First-principles data

bare ruthenium(10-10), MoCl5 adsorbed, 0.92 nm² cell; r2SCAN+rVV10 (remark: r2SCAN+rVV10's magnetism here may be an artefact); change in the cell's dipole moment on adsorption (positive if its positive end points outward) -0.50 e Å; change in work function on adsorption 1.01 eV; zero-point correction to the adsorption energy 0.03 eV; harmonic entropy of adsorption (250 °C, 1 bar) -213 J/(mol K)